First-principles data

orthorhombic LaCrO3 (001)/rhombohedral BaTiO3 (11-20) stack, fit 2 / r2SCAN+rVV10 with HSE06 band edges / valence offset (film less substrate) 0.969 eV / conduction offset (film less substrate) 1.71 eV
orthorhombic Ag2BaSnS4 (001)/cubic Tl2PtCl6 (100) stack / r2SCAN+rVV10 with HSE06 band edges / valence offset (film less substrate) 1.90 eV / conduction offset (film less substrate) 0.663 eV
cubic SiGe (110)/trigonal Si3N4 (10-10) stack / r2SCAN+rVV10 with HSE06 band edges / valence offset (film less substrate) 2.23 eV / conduction offset (film less substrate) -2.91 eV
F-43m AlSb(110) on Fm-3m PbS(110), fit 3 / r2SCAN+rVV10 with HSE06 band edges / valence offset (film less substrate) 0.500 eV / conduction offset (film less substrate) 1.61 eV
tetragonal MgF2 (110)/cubic LaAlO3 (110) stack / r2SCAN+rVV10 with HSE06 band edges / valence offset (film less substrate) -3.05 eV / conduction offset (film less substrate) 1.72 eV
cubic CuCl (110)/cubic Si (100) stack, fit 3 / r2SCAN+rVV10 with HSE06 band edges / valence offset (film less substrate) -0.591 eV / conduction offset (film less substrate) 0.657 eV
Pnma MoO3(100) on F-43m AlP(110) / r2SCAN+rVV10 with HSE06 band edges / valence offset (film less substrate) -2.02 eV / conduction offset (film less substrate) -1.09 eV
hexagonal PrBr3 (10-10)/hexagonal MoSe2 (0001) stack / r2SCAN+rVV10 with HSE06 band edges (remark: 4f levels left out) / valence offset (film less substrate) -2.33 eV / conduction offset (film less substrate) 0.575 eV
P63mc ZnS(10-10) [4H polytype] on Pnnm Bi2O2S(110) / r2SCAN+rVV10 with HSE06 band edges / valence offset (film less substrate) -0.399 eV / conduction offset (film less substrate) 1.71 eV
cubic RbCaF3 (100)/trigonal Ho2O2Se (0001) stack / r2SCAN+rVV10 with HSE06 band edges (remark: 4f levels left out) / valence offset (film less substrate) -5.24 eV / conduction offset (film less substrate) 0.512 eV
cubic AgCl (110)/orthorhombic Sc2Se3 (001) stack / r2SCAN+rVV10 with HSE06 band edges / valence offset (film less substrate) -1.09 eV / conduction offset (film less substrate) 0.0214 eV
Fm-3m BaSe(100) on I4/mmm Sr4P2O(001), fit 2 / r2SCAN+rVV10 with HSE06 band edges / valence offset (film less substrate) -1.24 eV / conduction offset (film less substrate) -0.474 eV
cubic BaZrO3 (100)/SiC (110) [F-43m] stack / r2SCAN+rVV10 with HSE06 band edges / valence offset (film less substrate) -2.72 eV / conduction offset (film less substrate) -0.265 eV
cubic SrO (100)/tetragonal TeO2 (100) stack / r2SCAN+rVV10 with HSE06 band edges / valence offset (film less substrate) 0.172 eV / conduction offset (film less substrate) 0.821 eV
I-42d CuInSe2(110) on P-4m2 AlInAs2(100) [zincblende (110)] / r2SCAN+rVV10 with HSE06 band edges / valence offset (film less substrate) -0.140 eV / conduction offset (film less substrate) -0.796 eV
aragonite-type NdBO3 (100)/trigonal SiO2 (10-10) stack / r2SCAN+rVV10 with HSE06 band edges (remark: 4f levels left out) / valence offset (film less substrate) 1.18 eV / conduction offset (film less substrate) -0.264 eV
β-PbF2 (111)/hexagonal MoS2 (0001) stack / r2SCAN+rVV10 with HSE06 band edges / valence offset (film less substrate) -1.57 eV / conduction offset (film less substrate) 2.41 eV
P63mc ZnS(10-10) [4H polytype] on Cmcm BaZnOS(010) / r2SCAN+rVV10 with HSE06 band edges / valence offset (film less substrate) 0.370 eV / conduction offset (film less substrate) 0.434 eV
orthorhombic TlAgTe (001)/hexagonal MoSe2 (0001) stack / r2SCAN+rVV10 with HSE06 band edges / valence offset (film less substrate) 0.696 eV / conduction offset (film less substrate) 0.174 eV
cubic C (111)/trigonal La2O3 (0001) stack / r2SCAN+rVV10 with HSE06 band edges / valence offset (film less substrate) 2.53 eV / conduction offset (film less substrate) 2.56 eV
cubic ZnS (110)/cubic BeS (110) stack / r2SCAN+rVV10 with HSE06 band edges / valence offset (film less substrate) 0.125 eV / conduction offset (film less substrate) -0.549 eV
tetragonal CsAgO (101)/hexagonal WSe2 (0001) stack / r2SCAN+rVV10 with HSE06 band edges / valence offset (film less substrate) 0.483 eV / conduction offset (film less substrate) 1.80 eV
ferroelectric orthorhombic ZrO2 (100)/triclinic HfZrO4 (001) [baddeleyite (001)] stack / r2SCAN+rVV10 with HSE06 band edges / valence offset (film less substrate) -0.150 eV / conduction offset (film less substrate) -0.0177 eV
Fm-3m BaTe(100) on Fm-3m Rb2Te(111) / r2SCAN+rVV10 with HSE06 band edges / valence offset (film less substrate) 0.140 eV / conduction offset (film less substrate) -0.337 eV